amorphous Al2O3 between TaN(001) electrodes with 4.8 more O per nm², Ta on Al's site (2.4 Å into the amorphous Al2O3 from the electrode's outer plane; nearest its centre are Ta at 0.0 Å, O at 1.9 Å and O at 1.9 Å) in a stack; PBEsol on r2SCAN geometries (remark: atoms' shifts narrowly missed their lab check; one small model of the interface; the stack has a lower, rebuilt form); initial-state Al 2p BE with the defect minus that without it, for one atom 3.4 Å from the defect center 0.04 eV; mean initial-state Ta 4f core-electron binding energy shift (ΔCEBE) induced by the defect on 2 atoms lying 3.5 Å from its centre -0.23 eV